Computed values

## GaN in P63mc, Cu on Ga's site at the threading screw (c-type) dislocation, Burgers vector [0001], line along [0001], lowest core structure found, one defect per 10.4 Å of line
r²SCAN results
distance from Cu to its nearest atom (at the core, charge +1): 1.84 Å
Löwdin charge of Cu (at the core, charge +1): 0.96 e
Hirshfeld moment of Cu (at the core, charge +1): 0.04 μB
distance of its best site from the core's centre (charge +1): 1.2 Å
excess Voronoi volume of its best site in the clean core (charge +1): 9.0 %